With DFT (r2SCAN), we obtain for MnGa2Al6 in #190 a volume of 15.2 Å³ per atom.
With mBEEF, we obtain for K2MnFeC6N6 in #225 (remark: doubtful: it includes the strain energy of another functional's geometry) a ΔH_f of -0.27 eV/atom.